Calculated properties

## GaGeSe in P3̄m1, trigonal, gap: HSE06, wavelength: 589, thickness: 500
an independent-particle absorption spectrum with spin-orbit coupling (r2SCAN, with HSE06's shift) results
calculated absorption onset offset E_onset − E_g including SOC: 0.33 eV
refractive index n at 589 nm (with SOC): 3.29
birefringence at 589 nm with SOC: 0.085

## K₂CuCdSiAs₃ in Pm, monoclinic, gap: HSE06, wavelength: 589, thickness: 500
an independent-particle absorption spectrum with spin-orbit coupling (r2SCAN, with HSE06's shift) results
calculated absorption onset offset E_onset − E_g including SOC: 0.39 eV
refractive index n at 589 nm (with SOC): 3.34
birefringence at 589 nm with SOC: 1.817

## LiMg11HgAu5Al6O24 in P-1, gap: HSE06, wavelength: 589, thickness: 500
an independent-particle absorption spectrum with spin-orbit coupling (r2SCAN, with HSE06's shift) results
calculated absorption onset offset E_onset − E_g including SOC: 0.26 eV
refractive index n at 589 nm (with SOC): 2.59
birefringence at 589 nm with SOC: 0.723